PBE+D3(BJ) predicts that InAl3O6 in R3 has a mean electron mass of 0.36 m_e. DFT (PBEsol) predicts that Ba2CaTi3O9 in Amm2 (-0.75% biaxial strain in the (001) plane) has a mean electron mass of 0.75 m_e. GFN1-xTB (tight binding) gives MoSSe in P-6m2 (-0.75% biaxial strain parallel to (0001)) (remark: doubtful: it relaxed to a cell whose proportions differ from the given one's by over 8%) a mean electron mass of 0.82 m_e. DFT (PBEsol) predicts that PbLa2SnO6 in R3 has a mean electron mass of 1.71 m_e.